Computed values

monoclinic intermetallic Pd3PtSn4 [Pm]
functional: DFT-LDA
remark: doubtful: it includes the strain energy of another functional's geometry
formation energy from the elements: -0.58 eV atom⁻¹

monoclinic HfO2 [P21/c]
functional: DFT-LDA
remark: doubtful: the pseudopotential, basis or grid may have caused an error
formation energy from the elements: -4.02 eV atom⁻¹
lab value: formation enthalpy = -1140 kJ/mol (monoclinic, 298 K)

SrAsH [P21/m]
functional: DFT (PBEsol)
formation energy from the elements: -0.73 eV atom⁻¹

trigonal Sr3As2 (tristrontium diarsenide) [P-3m1]
functional: PET-OMAD-S (machine-learned potential)
formation energy from the elements: -1.11 eV atom⁻¹
lab value: Sr3As2 (phase not stated): formation enthalpy = -147.3 kcal/mol, or -1.278 eV/atom (298 K)

tetragonal intermetallic Pt2CuAl [I4/mmm]
functional: RPA@r²SCAN
formation energy from the elements: -0.74 eV atom⁻¹

rhombohedral MgLu2SiO6 [R-3]
functional: BEEF-vdW
formation energy from the elements: -3.13 eV atom⁻¹

orthorhombic intermetallic ScGaAl [Pmma]
functional: DFT-LDA
remark: doubtful: it includes the strain energy of another functional's geometry
formation energy from the elements: -0.56 eV atom⁻¹

LiCuSi4P6 [Cm]
functional: PET-MAD-S 1.6 (machine-learned potential)
formation energy from the elements: -0.32 eV atom⁻¹